| crystal | space group | case | functional | remark | result | experiment |
|---|---|---|---|---|---|---|
| Mo2AlTlO8 | P-3m1, No. 164 | neutral missing molybdenum atom, 36 atoms per supercell | HISS | - | calculated largest eigenvalue gap in the neighborhood of the Fermi level 3.562 eV; calculated energy gap between occupied and unoccupied states 3.562 eV; net spin magnetization integrated over the cell 6 μ_B; max. atomic spin moment ms 1.953 μ_B | - |
| GaInMgO4 | Imma, No. 74 | neutral missing indium atom, 28 atoms per supercell | ωB97X | - | calculated largest eigenvalue gap in the neighborhood of the Fermi level 1.561 eV; calculated energy gap between occupied and unoccupied states 0.000 eV; net spin magnetization integrated over the cell 3 μ_B; max. atomic spin moment ms 0.753 μ_B | - |
| ZnTl2MgF6 | Fm-3m, No. 225 | - | PBEsol | - | calculated largest eigenvalue gap in the neighborhood of the Fermi level 3.905 eV; calculated energy gap between occupied and unoccupied states 3.905 eV | - |
| Sn2Li2Se3 | P-1, No. 2 | lead incorporated on the tin sublattice, 1-in-10 replacement | r2SCAN | doubtful: the cells may differ in a second way, such as a distortion that only some of them made, so their differences needn't come from the stated change | calculated largest eigenvalue gap in the neighborhood of the Fermi level 0.540 eV; calculated energy gap between occupied and unoccupied states 0.540 eV | - |
| Cs2CO3 | P2_1/c, No. 14 | phosphorus incorporated on the oxygen sublattice (site 1 of 3), 1-in-12 replacement | HSE06 | doubtful | calculated largest eigenvalue gap in the neighborhood of the Fermi level 2.028 eV | - |
| TiBrI2 | Amm2 | Pb substituting for Ti, 1 in 8 | HSE06+D3(BJ) | - | calculated largest eigenvalue gap in the neighborhood of the Fermi level 1.086 eV; calculated energy gap between occupied and unoccupied states 1.086 eV | - |
| Gd2V2O7 | P-1 | neutral Gd vacancy (site 1 of 2), 44-atom cell | HSE06 | not the ground state | calculated largest eigenvalue gap in the neighborhood of the Fermi level 1.481 eV; calculated energy gap between occupied and unoccupied states 0.991 eV; net spin magnetization integrated over the cell 54 μ_B; max. atomic spin moment ms 6.932 μ_B | - |
| NiNa2O2 | Cmc2_1, No. 36 | neutral missing oxygen atom (6-fold site), 30 atoms per supercell | r2SCAN | - | calculated largest eigenvalue gap in the neighborhood of the Fermi level 1.074 eV; calculated energy gap between occupied and unoccupied states 1.074 eV | - |
| ZrO2 | Pca21 | - | DD-r2SCANH | - | calculated largest eigenvalue gap in the neighborhood of the Fermi level 6.215 eV; calculated energy gap between occupied and unoccupied states 6.215 eV | ZrO2 (phase not stated): band gap 5.8 eV (indirect) |
| trirutile-type Bi2MgO6 | - | hafnium incorporated on the bismuth sublattice, 1-in-8 replacement | HSE06 | - | calculated largest eigenvalue gap in the neighborhood of the Fermi level 1.372 eV; calculated energy gap between occupied and unoccupied states 0.000 eV | undoped Bi2MgO6 (P42/mnm): optical gap 1.61 eV (diffuse reflectance) |
| ZnIn2SnO6 | R3 | Bi substituting for Sn, 1 in 7 | r2SCAN | doubtful: the moment doesn't fit the electron count, so bands are partly filled on this k-mesh | calculated largest eigenvalue gap in the neighborhood of the Fermi level 1.026 eV; calculated energy gap between occupied and unoccupied states 0.000 eV | - |
| CsPO3 | Pnma | - | HSE06 | - | calculated largest eigenvalue gap in the neighborhood of the Fermi level 6.637 eV; calculated energy gap between occupied and unoccupied states 6.637 eV | - |